We ran PBEsol on Nb4Co3Ir5 (P2/m) (remark: doubtful: the cell and its end members may not have kept one structure) and found that its ΔH_mix relative to NbCo2 (Fd-3m) and NbIr2 (Fd-3m) is -80.54 meV per atom.
When Nb4Co5Ir3 (P2/m, #10) is calculated with PBEsol (remark: doubtful: the cell and its end members may not have kept one structure), the ΔH_mix relative to NbCo2 (Fd-3m) and NbIr2 (Fd-3m) is -68.34 meV per atom.